Simulation summary

isolated slab with 6 metal-atom layers built from bulk P42/nmc Hf₀.₅Zr₀.₅O₂ in the (101) orientation, indexed on a 3.6 × 3.6 × 5.2 Å cell, Hf and Zr in alternate planes, bare, doped with 2 Ga for Hf and 1 O vacancy per 45 Å² cell, dopants in the second cation layer / r2SCAN on r2SCAN+rVV10 geometries (remark: the same calculation in r2SCAN+rVV10 missed its lab check; the doped film is only metastable; the doped film is only metastable with the dopants in the middle) / Ga segregation energy from the middle of the slab, negative values favourable -0.371 eV per Ga
free-standing SnO₂(110) thin film (rutile, P42/mnm, 6 cation layers), 2×1 cell, bare, doped with 2 Ga for Sn and 1 O vacancy per 43 Å² cell, dopants in the second cation layer / r2SCAN on r2SCAN+rVV10 geometries (remark: the same calculation in r2SCAN+rVV10 missed its lab check) / Ga segregation energy from the middle of the slab, negative values favourable 0.039 eV per Ga